Crystal  Space group  System  Method  Remark  Result
AsSbSe3  #62  -  PBE+D3(BJ)  -  density 5.783 g/cm3; mean NN distance 2.574 Å; lattice parameter a 12.15 Å; lattice parameter b 3.845 Å; lattice parameter c 10.66 Å; avg. NN distance at the As site (6 neighbors) 2.762 Å
GaIn3NSb3  #25  -  PET-OMAD-S (machine-learned potential)  -  Hill shear modulus 20.27 GPa; VRH-averaged elastic modulus E 54.28 GPa
AsB4N3  #44  with the lattice vectors of B4N3P  LDA  -  near-Fermi-level density of states (DOS, window half-width ≈ 0.2 eV) 0.050 states/eV per atom
GeSi5  #8  biaxially strained by +1.2% in the (001) plane  PBEsol  -  energy relative to the unstrained structure 3.603 meV atom⁻¹; direction-averaged in-plane stress σip (positive for tension) 2.165 GPa
BaS6Sn2Sr  #187  -  vdW-DF  doubtful: it includes the strain energy of another functional's geometry  formation enthalpy -1.1 eV atom⁻¹
GaSe  #187  +2.4% [11-20] uniaxial strain, lateral dimensions fixed  PBE+D3(BJ)  -  energy relative to the unstrained structure 3.591 meV atom⁻¹; longitudinal stress in uniaxial tension (+) or compression (−) 2.076 GPa
HfMoN2  #187  -  PET-OMat-S (machine-learned potential)  -  c44 118.1 GPa; νH 0.311; polycrystalline P-wave velocity 6.220 km s⁻¹; polycrystalline transverse sound velocity 3.260 km s⁻¹; θD from the mean sound velocity 491.9 K
Hf3ZrO8  Amm2  +5.4% shear strain between [010] and [100]  LAK  -  calculated energy band gap 4.8 eV